{"compound": "MgPb3Se2Te2", "space_group": "Cmm2, #35", "method": "PBEsol+U", "effective mass of electrons [m₀]": 0.13}
{"compound": "ZnI2", "system": "sheet", "method": "LDA", "effective mass of electrons [m₀]": 0.35}
{"compound": "SnO (tin oxide)", "space_group": "Pmn2_1, #31", "system": "-0.5% biaxial strain in the (100) plane", "method": "rev-vdW-DF2", "effective mass of electrons [m₀]": 0.33}
{"compound": "PbZnSSe", "space_group": "P6_3mc, #186", "method": "GGA-PBEsol", "effective mass of electrons [m₀]": 0.80}
{"compound": "C7H3F2N", "space_group": "P2_1/m, #11", "system": "at 1.5 GPa", "method": "HSE06+D3", "effective mass of electrons [m₀]": 2.15}
{"compound": "LaInS2 (lanthanum indium sulfide)", "space_group": "R-3m, #166", "system": "at 1 GPa", "method": "HSE", "effective mass of electrons [m₀]": 0.99}
{"compound": "NaLiB2C2", "space_group": "P-6m2", "method": "GGA-PBEsol", "effective mass of electrons [m₀]": 0.34}
{"compound": "C6H8In2O4", "space_group": "P-1", "method": "rVV10", "effective mass of electrons [m₀]": 0.69}
{"compound": "CdZnS2", "space_group": "P3m1", "system": "+2% biaxial strain in the (0001) plane, other dimensions held", "method": "LDA", "effective mass of electrons [m₀]": 0.14}
{"compound": "monoclinic AlNbO4", "space_group": "C2/m", "system": "+0.75% uniaxial strain along [010]", "method": "r²SCAN", "remark": "doubtful", "effective mass of electrons [m₀]": 1.34}
{"compound": "PdTe2Br6", "space_group": "P-1", "method": "LDA", "effective mass of electrons [m₀]": 0.77}
{"compound": "MgBeGe2P4", "space_group": "I-4, #82", "method": "GLLB-SC", "remark": "doubtful", "effective mass of electrons [m₀]": 0.48}